Simulation summary

gas-phase addition reaction of WO₂Cl₂ with HI giving WO(OH)Cl₂I | CCSD(T)//ωB97X-D3(BJ) (remark: not checked against measurements) | enthalpy change from reactants to products at 298 K: -19.3 kJ mol⁻¹
gas-phase oxidative addition TaHCp2 + H2 → TaH3Cp2 | ωB97M-V on a saddle from the learned potential OrbMol-v2 (remark: not checked against measurements; DFT didn't confirm this saddle; strong spin-orbit coupling is left out) | transition-state electronic energy relative to the separated reactants (triplet path): 264.0 kJ/mol